Computed values

formula	case	theory	remark	result
C₂H₆(a) → C₂H₅(a) + H(a) on the Si-terminated (112) face of the tetragonal polymorph of WSi₂	-	optB88-vdW//rev-vdW-DF2	the same calculation in rev-vdW-DF2 missed its lab check	forward activation barrier from the adsorbed reactant 1.42 eV; ETS relative to the gas-phase reactant 1.13 eV
the reaction H2* → 2 H* on Mo(110) precovered with 8.9 Cl per nm²	1.12 nm² cell	rev-vdW-DF2	this method missed its lab check on clean surfaces' barriers	forward activation barrier from the adsorbed reactant 0.57 eV; ETS relative to the gas-phase reactant 0.52 eV
CH₂C(O)CHCC(C)CC* dissociation to CHC(O)CHCC(C)CC* + H* at the (101̄1) surface of ruthenium	-	r2SCAN+rVV10//rev-vdW-DF2	the same calculation in rev-vdW-DF2 missed its lab check	forward activation barrier from the adsorbed reactant 0.54 eV
fragmentation of adsorbed SiFCH₃ into CH₃ and SiF adspecies on Si-terminated TiSi₂(111), Strukturbericht C54	-	optB88-vdW//rev-vdW-DF2	the same calculation in rev-vdW-DF2 missed its lab check; the surface itself rearranges	forward activation barrier from the adsorbed reactant 1.47 eV
reaction AlF* → Al* + F* on Al-terminated γ-TiAl(110)	-	optB88-vdW//rev-vdW-DF2	the same calculation in rev-vdW-DF2 missed its lab check; the saddle has no imaginary mode on a rigid slab	forward activation barrier from the adsorbed reactant 0.86 eV; ETS relative to the gas-phase reactant -1.17 eV
dissociation of adsorbed CH₂NH into adsorbed CHNH and H on the N/Ti-terminated TiN(100) surface	-	RPBE//rev-vdW-DF2	-	forward activation barrier from the adsorbed reactant 1.41 eV; ETS relative to the gas-phase reactant 0.93 eV
NH₂N* dissociation to NH₂* + N* at the (110) surface of tungsten	-	RPBE//rev-vdW-DF2	-	forward activation barrier from the adsorbed reactant 0.40 eV
*Mo(NH₂)Cl₂ → *Mo(HCl)(NH)Cl on β-Mo₂N(001) (Mo/N termination)	-	r2SCAN+rVV10//rev-vdW-DF2	the same calculation in rev-vdW-DF2 missed its lab check; only an estimate, as no saddle converged	forward activation barrier from the adsorbed reactant 2.41 eV
H abstraction from adsorbed cyclo[C(CCH₂)CHCHCHCH] giving adsorbed cyclo[C(CCH₂)CCHCHCH] and adsorbed H on Ru/Si-terminated CsCl-type RuSi(110)	-	r2SCAN+rVV10//rev-vdW-DF2	the same calculation in rev-vdW-DF2 missed its lab check; the barrier may be too low, as DFT didn't follow the whole path	forward activation barrier from the adsorbed reactant 1.05 eV; ETS relative to the gas-phase reactant -1.84 eV
dissociation of adsorbed (CH₃)₃CN into CH₃C(CH₂)(CH₃)N* and H* on Si-terminated Mo₅Si₃(110)	-	RPBE//rev-vdW-DF2	the barrier may be too low, as DFT didn't follow the whole path	forward activation barrier from the adsorbed reactant 1.77 eV
reaction Ni(acac)* → Ni* + acac* on Si-terminated NiSi2(111)	acac: acetylacetonate	r2SCAN+rVV10//rev-vdW-DF2	the same calculation in rev-vdW-DF2 missed its lab check; the barrier may be far too high, as the path may not begin at the reactant's lowest pose; an earlier saddle may be higher	forward activation barrier from the adsorbed reactant 0.77 eV
the reaction cyclo[C(CH2CH3)(SiCl)CHCHCHCH]* → cyclo[C(CH2CH3)(Si)CHCHCHCH]* + Cl* on Ni-terminated δ-Ni2Si(100) (axes b < a < c)	-	RPBE//rev-vdW-DF2	-	forward activation barrier from the adsorbed reactant 0.49 eV
reaction (Cp)* → CHCHCHCHCH* on Si-terminated CoSi2(111)	-	optB88-vdW//rev-vdW-DF2	the same calculation in rev-vdW-DF2 missed its lab check	forward activation barrier from the adsorbed reactant 0.93 eV
C₆H₆* → cyclo[CCHCHCHCHCH]* + H* on the Cu(111) surface	-	RPBE//rev-vdW-DF2	the reactant is unbound in this method, so this means little	forward activation barrier from the adsorbed reactant 1.40 eV
the reaction CH3CH* → CH2CH* + H* on Si-terminated IrSi(011) (axes b < a < c)	-	RPBE//rev-vdW-DF2	-	forward activation barrier from the adsorbed reactant 1.14 eV
H–O bond scission of OH* to H* + O* over the Si termination of tetragonal MoSi₂(112)	-	r2SCAN+rVV10//rev-vdW-DF2	the same calculation in rev-vdW-DF2 missed its lab check; the surface itself rearranges	forward activation barrier from the adsorbed reactant 1.64 eV